Within r²SCAN, CaSeO$_{4}$ (P3$_{1}$21) is found to have a net magnetization of 0.00 μB/atom.

Within r²SCAN, Zr$_{7}$N$_{8}$ (Cmcm) is found to have a net magnetization of 0.00 μB/atom.

MoInO$_{3}$ (C2/m) was studied in r2SCAN+rVV10, where its net magnetization equals 0.00 μB/atom.

Cd$_{3}$CuO$_{4}$ (Pmma) was studied in r2SCAN+U, where its net magnetization equals 0.00 μB/atom.

Al$_{4}$Ni$_{5}$CoFe$_{2}$ (P$\bar{3}$m1) was studied in r²SCAN, where its net magnetization equals 0.00 μB/atom.

Within r2SCAN+rVV10, BiGeRuO$_{7}$ (P1) (remark: the magnetic order is undecided) is found to have a net magnetization of 0.05 μB/atom.

Within r²SCAN, NaAuHfO3 (Pmma) is found to have a net magnetization of 0.00 μB/atom.

Co$_{2}$Zn$_{5}$O$_{8}$ (R3m) was studied in r2SCAN+U (remark: the magnetic order is undecided), where its net magnetization equals 0.00 μB/atom.

Within r²SCAN, K4CaTi4Te9 (P3m1) is found to have a net magnetization of 0.12 μB/atom.

Within r²SCAN, BaNiFe10TcO19 (P63mc) is found to have a net magnetization of 0.59 μB/atom.

Within r2SCAN+U, Pr2NiO4 (P42/ncm) (remark: 4f moments left out) is found to have a net magnetization of 0.00 μB/atom.

HgLiNaO$_{2}$ (P4/nmm) was studied in r²SCAN, where its net magnetization equals 0.00 μB/atom.